Formula  System  Functional  Result
transition state in the aqueous cleavage of the Ge-H bond of GeH(SiH3)2-H (a cluster model of SiGe) by HF2⁻  3 further explicit waters, etchant at 1 mol/L, direct path with no adduct; at this point: 2 Ge-F bonds form, Ge-H breaks and H transfer  B3LYP-D4/C-PCM  Ge–H_LG distance (LG: leaving group) 1.939 Å; magnitude of the imaginary wavenumber 481 cm-1
the first intermediate in the aqueous cleavage of the Ge-H bond of Ge(SiH3)2(OH)-H (a cluster model of SiGe) by OH⁻  3 further explicit waters, etchant at 1 mol/L, associative path; at this point: adduct  B3LYP-D4/C-PCM  Ge–H_LG distance (LG: leaving group) 1.539 Å